Computed values

DFT-r2SCAN run on BaLa2O8Th2 in R-3m finished: low-frequency dielectric constant = 26.3
PBEsol+U run on Ba2FeO4 in Cmce finished: low-frequency dielectric constant = 31.3